Computed values

Substitutional Cu on the In site (Cu_In) in cubic In2O3 (charge -1, spin 1/2, on the In site with 6 O at a mean 2.19 Å, about C2 symmetry, nucleus: Cu with 4 O at 1.99 to 2.17 Å, part of the defect and with the most spin) was studied in HSE06 hybrid DFT, where its net spin within the atom's Voronoi cell equals 0.762 electrons, its s-orbital spin population in the atom's PAW sphere equals 0.005 electrons, its net p-electron spin within the atom's projector augmented-wave sphere equals -0.002 electrons and its d-orbital spin population in the atom's PAW sphere equals 0.770 electrons. Within r2SCAN + Landauer transport, chlorine at a Σ5 coincidence-site-lattice symmetric tilt boundary in fcc Ir, (310) plane and [001] tilt axis (sitting substitutionally on Ir positions, solute excess counted as 1.07 solute atoms per nm²) (remark: this method missed its lab check on pure metals' clean boundaries; may not be converged) is found to have a ΔRA relative to the clean boundary of 0.003 fΩ m², a resistance–area product (RA) of 0.792 fΩ m², a mean electron reflectance of 61.8 % and a Landauer conductance per unit area of 0.7804 ×10¹⁵ S/m². Si(CH3)(OCH(CH2N(CH3)2)(CH3)) adsorbed on Cu(111) was studied in r2SCAN+rVV10//rev-vdW-DF2 (remark: the same calculation in rev-vdW-DF2 missed its lab check), where its formation energy, gas references CH4, SiH4, H2O, NH3 and H2 equals 3.20 eV. The Ti-vacancy pair (Ti_Hf–V_O) in m-HfO2 (charge 0, spin 1, on the O site with 3 Hf at a mean 2.08 Å, about C1 symmetry, nucleus: Ti with 6 O at 2.04 to 2.26 Å, part of the defect and with the most spin) was studied in DD-PBE0 on HSE06 geometries (remark: transition-metal guests' couplings missed their lab check; much of the isotropic part may be the PAW potential's error; the orbital term is left out, and may be large), where its A_iso(⁴⁷Ti) equals 11.1 MHz. The reaction O-H* + Hf(NMe2)4 → O-Hf(NMe2)3* + HNMe2 (Hf(NMe2)4 = tetrakis(dimethylamido)hafnium) at a full inhibitor layer of butylphosphonic acid (bound by BuPO3H2 + OH* → PC4H10O3* + H2O; 5.6 per nm²), less one molecule per cell, on Cu2O(100) surface bearing 5.6 bridging OH groups per nm², representing the native oxide of copper (at a gas pressure of 10 Pa, in a 1.43 nm² simulation cell) was studied in transition-state theory on r2SCAN+rVV10 (remark: not checked against measurements; a surface atom is drawn up, over an unknown barrier; from a constrained structure, not a true saddle; the final products' energy is unknown; the reference layer relaxed to a lower form; with estimated vibrations), where its log10 of the net rate per site in s⁻¹ at 150 °C, ignoring competing reactions equals -75.0, its log10 of the net rate per site in s⁻¹ at 250 °C, ignoring competing reactions equals -61.7 and its log10 of the net rate per site in s⁻¹ at 350 °C, ignoring competing reactions equals -52.6. Within TASK on r2SCAN geometries, InAs (F-43m) with Si on 3.7% of the In sites (6.6×10²⁰ cm⁻³) (periodic array of neutral dopants, at the undoped r2SCAN+rVV10 lattice, no spin-orbit coupling) (remark: not checked against measurements) is found to have an EV(doped) − EV(undoped) with the host cores aligned of -0.059 eV, a spectral weight retained by the valence band edge of 96 %, a Si contribution to the valence band maximum of 0.2 %, a doping-induced conduction band edge shift (aligned at the host cores) of -0.189 eV, a band-unfolding weight of the CBM state of 91 % and a Si share of the CB edge of 4.3 %. Within PBEsol on HSE06 geometries, substitutional Nb on the Si site (Nb_Si) in low quartz (SiO2) (charge 0, spin 1/2, about C2 symmetry, nucleus: Nb with 4 O at 1.89 to 1.90 Å, part of the defect and with the most spin) is found to have a net spin within the atom's Voronoi cell of 0.720 electrons. A Zn atom (bonded to 4 O at 1.91 to 2.13 Å) in amorphous indium gallium zinc oxide with an atomic ratio of In:Ga:Zn = 4:2:3 (quenched structure 2, no defects) was studied in LAK on r2SCAN geometries (remark: such values missed their lab check; a learned potential made the glass), where its nuclear quadrupole coupling constant C_Q of ⁶⁷Zn equals 32.7 MHz. gaseous Co(MeCp)(CO) (name: carbonyl(methylcyclopentadienyl)cobalt) was studied in ωB97M-V//ωB97X-D3(BJ) (remark: spin-contaminated; an electronic state is unsure), where its ΔE_relax (anion, neutral geometry → anion geometry) equals -0.39 eV. the gas-phase dissociative ionization e⁻ + HfF2(NH2) → HfF(NH2) + F⁺ + 2 e⁻ was studied in CCSD(T)//ωB97X-D3(BJ) (remark: not checked against measurements; the spin-orbit correction may lower a closed shell slightly too much), where its thermochemical onset at 0 K equals 23.93 eV. The reaction Mg(C5H5)2(g) + NH2* → NH(MgC5H5)* + C5H6(g) (exchange with a surface group; the two bonds swap partners) at a surface Al atom on otherwise hydrogen-covered AlN(0001) surface (H coverage of 3/4 monolayer, adjacent Al-H group, surface supercell of 1.00 nm²) was studied in r2SCAN+rVV10 (remark: not checked against measurements; the surface rearranged as it relaxed), where its activation energy from an intermediate equals 1.81 eV, its TS energy vs. separated reactants equals 0.30 eV and its Eb,rev from an intermediate state equals 1.49 eV. a shorted capacitor of polar (Pca21) Hf0.5Zr0.5O2 (001) between W(110) electrodes (8 cation planes thick, ordered alloy, bcc W strained to fit the film, abrupt single-domain model, polarization counted from cubic fluorite, with 1/2 O removed and 1/2 F added for each outermost cation at its top interface, polarized away from the top interface) was studied in RPBE on r2SCAN+rVV10 geometries (remark: not checked against measurements; includes any change in the interface's reconstruction), where its energy change from the stoichiometric interface (relative to O2 and F2 at 0 K, uncorrected) equals 0.37 eV per O replaced. Within r2SCAN-D4//ωB97X-D3(BJ), gaseous Ir(O)H2⁻ (singlet, anion of: dihydridooxoiridium) is found to have a triplet energy relative to the singlet (without ZPE) of 0.20 eV. An O atom (bonded to 2 In and 2 Ga; to 2 In and 1 Ga without the defect; 2.98 Å from the defect) at interstitial H (charge -1; as a hydroxyl; nearest metals Ga at 2.5 Å, In at 2.7 Å, In at 3.0 Å, In at 3.0 Å and In at 3.3 Å) in amorphous indium gallium zinc oxide with an atomic ratio of In:Ga:Zn = 3:1:1 was studied in LAK on r2SCAN geometries (remark: such values missed their lab check; a learned potential made the glass; it may ionize in a larger cell; metals trap two of the electrons, and in HSE06 such forms are almost never as stable as charge +1; includes a lasting rearrangement of the glass), where its ¹⁷O quadrupolar coupling constant C_Q equals 2.34 MHz. Within r2SCAN-D4/SMD//B3LYP-D4, the aqueous cleavage of the Ge-H bond of GeH(GeH3)2-H (a cluster model of germanium) by HF2⁻ with NH4⁺ (3 extra explicit H2O, [preassociated etchant] = 1 M, direct route, no adduct) (remark: this method missed its lab check) is found to have a free energy of the pre-reaction complex with respect to the isolated reactants at 25 °C of 24.1 kJ/mol, a Gibbs energy of the transition state relative to the separated reactants (2 Ge-F bonds form, Ge-H breaks and H transfer, 25 °C) of 120.2 kJ/mol and a relative Gibbs energy of the post-reaction complex (25 °C, separated reactants as zero) of 23.7 kJ/mol. Within LC-ωPBE-D3(BJ)/SMD//B3LYP-D4, HF-induced Si–C bond scission in SiF3–CH3 (low-k OSG cluster model) in water (2 added explicit waters, c(etchant) = 1 mol/L, along the associative path) (remark: this method missed its lab check) is found to have a free energy of the pre-reaction complex with respect to the isolated reactants at 25 °C of 33.2 kJ/mol, a ΔG‡(TS1) vs. separated reactants (Si–F formation + H transfer, 25 °C) of 45.8 kJ/mol, a ΔGIM relative to the sum of the isolated reactants (adduct intermediate, T = 25 °C) of 39.7 kJ/mol, a Gibbs energy of the second transition state relative to the separated reactants (Si-O forms, Si-C breaks and 2 H transfers, 25 °C) of 144.6 kJ/mol and a relative Gibbs energy of the post-reaction complex (25 °C, separated reactants as zero) of -60.1 kJ/mol. The reaction Si-O + H2O → Si-OH + H-O of one molecule with one Si-O bond in amorphous organosilica (SiCOH) with a quarter of its siloxane linkages replaced by Si-CH2-Si (represented by Si32C16O48H32) (attack on Si bonded to 4 O, cleaving one 1.62 Å bond to O that bridges 2 Si at 162°, site chosen for low product energy) was studied in PBE0-D3(BJ) on r2SCAN+rVV10 geometries (remark: not checked against measurements; the glass is a bond-switching model), where its pre-reaction complex (PRC) formation energy from the free gas molecule and the empty glass host equals -0.30 eV. SiH4* → SiH3* + H* on Si-terminated C54-TiSi2(111) with preadsorbed CH3CH(CH3)O at 4.4 nm⁻² (surface cell area 1.36 nm²) was studied in harmonic transition-state theory on optB88-vdW//rev-vdW-DF2 (remark: the same calculation in rev-vdW-DF2 missed its lab check on clean surfaces' barriers; the surface itself rearranges; an adsorbed state may be short-lived; the layer has a lower arrangement that the search missed; counts from the reactant's rearranged layer; the top may be too high, as its layer is in a higher form than the reactant's; the search may have missed a lower arrangement of the layer), where its base-10 logarithm of the per-site reverse rate constant in s⁻¹ at 300 °C and unit coverages equals 7.5. Within a collision-limit estimate on ωB97M(2)//PBE0-D3(BJ), the gas-phase reaction Ni(hfac)2 → Ni(hfac) + hfac (hfac: hexafluoroacetylacetonato) (remark: not checked against measurements; a ground state's spin is unsure) is found to have a log10(k∞,max/s⁻¹) at 200 °C of -17.5, a log10(k∞,max/s⁻¹) at 300 °C of -10.8 and a log10(k∞,max/s⁻¹) at 400 °C of -6.1. Substitutional Al on the O site (Al_O) in IrO2 in No. 136 (rich limits from the elemental reference phases or the onset of spontaneous vacancy formation, neglecting secondary compound phases) was studied in r2SCAN meta-GGA (remark: not checked against measurements), where its Al impurity formation energy in the Ir-rich limit, referenced to bulk Al equals 0.62 eV and its Al impurity formation energy in the O-rich limit, referenced to bulk Al equals 2.05 eV. Within r2SCAN+rVV10, the etch step (*Ge)3GeH + HF(g) → (*Ge)2GeHF + *GeH (HF breaking the Ge-Ge back bond) on H-terminated Ge(111) (one H per surface Ge atom) (1.25 nm² surface cell) is found to have a Ge-F distance at the transition state (a bond that the reaction forms) of 2.02 Å, a Ge-H distance at the transition state (a bond that the reaction forms) of 1.79 Å, a fluorine–hydrogen separation in the transition state for the bond that breaks of 1.14 Å, a TS bond distance of the Ge–Ge bond cleaved in the reaction of 3.17 Å and a lower bound for the imaginary wavenumber at the transition state of 610 cm^-1. Within r2SCAN+rVV10, a free-standing (101) slab of tetragonal (P42/nmc) ZrO2 with 2 cation layers (indexed using lattice constants 3.6 × 3.6 × 5.2 Å, uncoated, variable-cell relaxation in plane, as-cut area basis) (remark: not checked against measurements; the film left that phase as it relaxed, and what it became depends on the search) is found to have an average cation Bader charge in cation layer 1 from the surface (averaged over both surfaces) of 2.68 e. Within r2SCAN meta-GGA, the (41-51) twin boundary in WC-type WC (remark: not checked against measurements) is found to have a grain-boundary energy γGB of 3.892 J m⁻² and a ΔV/A of 0.31 Å. the gas-phase dissociative ionization e⁻ + SiHMe(OEt)2 → SiHMe(OEt) + OEt⁺ (rearranged) + 2 e⁻ was studied in r2SCAN-D4//ωB97X-D3(BJ) (remark: not checked against measurements), where its thermochemical onset at 0 K equals 11.17 eV. Within r2SCAN+rVV10, a free-standing (10-10) film of 12 cation layers cut from α (corundum, R-3c) Al2O3 (indexed on a 4.8 × 4.8 × 13.0 Å cell, bare) (remark: not checked against measurements) is found to have a σ_surf along the 4.75 Å cell vector (tension-positive convention) of 2.94 N/m, a surface stress in the in-plane direction orthogonal to the 4.75 Å edge of the surface cell (positive values tensile) of 4.77 N/m and a surface shear stress magnitude along the 4.75 Å cell vector of 0.00 N/m. Within HSE06 (relaxed in HSE06), interstitial O in amorphous Ga-Zn oxide (Ga:Zn = 5:1) (at a site where it rests at charge 0 as a peroxide ion, with O bonded to Ga at 2.00 Å, Zn at 2.32 Å, and O bonded to Ga at 1.89 Å, Ga at 1.93 Å, Fermi level at the conduction band minimum, against ½O2) (remark: a learned potential made the glass; not checked against measurements, and a related check on crystals missed; one site in one model) is found to have a ΔEf (charge 0) of 1.07 eV, a ΔEf (charge -1) of -0.08 eV and a ΔEf (charge -2) of -2.36 eV. the dissociative attachment of a free electron to GaCl2(OCH2CF3) (gas phase, products GaCl(OCH2CF3)⁻ and Cl) was studied in PBE0-D3(BJ)//ωB97X-D3(BJ) (remark: not checked against measurements), where its thermochemical onset at 0 K equals 1.09 eV. Within ωB97M-V//ωB97X-D3(BJ), the gas-phase dissociative ionization e⁻ + MgHCl → MgCl + H⁺ + 2 e⁻ (remark: not checked against measurements) is found to have a thermochemical onset at 0 K of 16.49 eV. Within r2SCAN+rVV10, Be and Sn co-doped wurtzite AlN (4.17% and 4.17% of cation sites, respectively) (σ = 0, single SQS configuration, Al44Be2Sn2N48) (remark: this method missed its lab check) is found to have a piezoelectric coupling coefficient kt^2 of 6.6 %. Within B2GP-PLYP-D3(BJ)//ωB97X-D3(BJ), the gas-phase dissociative electron attachment e⁻ + SiI(NMe2) → SiI + NMe2⁻ (remark: not checked against measurements) is found to have a thermochemical onset at 0 K of 3.46 eV. Within optB88-vdW//rev-vdW-DF2, Al(CH3)3F* dissociation into Al(CH3)2F* and CH3* on Ru(0001) (remark: the same calculation in rev-vdW-DF2 missed its lab check; a bond is so stretched that an adsorbate may be little more than its pieces; a pose with a barely broken bond is lower; a reactant or product has no intact minimum) is found to have a forward barrier Ea,fwd, referenced to the adsorbed reactant of 0.05 eV. An O atom (bonded to 1 Ga and 3 Zn; 2.97 Å from the defect) at an O vacancy (charge 0; the missing O was bonded to 1 In, 1 Ga and 2 Zn; nearest metals In at 1.4 Å, Zn at 1.8 Å, Zn at 2.6 Å, Ga at 3.0 Å and Ga at 3.6 Å) in amorphous indium gallium zinc oxide with an atomic ratio of In:Ga:Zn = 3:1:2 was studied in LAK on r2SCAN geometries (remark: such values missed their lab check; a learned potential made the glass), where its ¹⁷O quadrupolar coupling constant C_Q equals -4.11 MHz.